Simulation summary

Task: estimate the band alignment (HSE06, as a correction to r²SCAN+rVV10) result for the (10-14) facet of MgTiN2 (No. 166).
Answer: limiting barrier from CdTe by HSE06 -1.18 eV, barrier for holes from CdTe by HSE06 at the most stable face -1.18 eV and barrier for electrons from CdTe by HSE06 at the most stable face 0.89 eV